Calculated properties

Task: estimate the r2SCAN+rVV10 result for monoclinic Ba<sub>2</sub>Cd<sub>2</sub>Sb<sub>3</sub> [#12].
Answer: Ba 5p orbital occupancy per atom 6.0, barycentre of the filled part of the Ba 5p band referenced to the valence band edge E<sub>v</sub> -13.85 eV, Cd 4d orbital occupancy per atom 10, barycentre of the filled part of the Cd 4d band referenced to the valence band edge E<sub>v</sub> -9.15 eV, Sb 5s orbital occupancy per atom 1.8 and barycentre of the filled part of the Sb 5s band referenced to the valence band edge E<sub>v</sub> -9.10 eV

Task: estimate the r2SCAN+U result for triclinic CuTeF<sub>6</sub> [#2].
Answer: F 2p orbital occupancy per atom 5.6 and barycentre of the filled part of the F 2p band referenced to the valence band edge E<sub>v</sub> -4.28 eV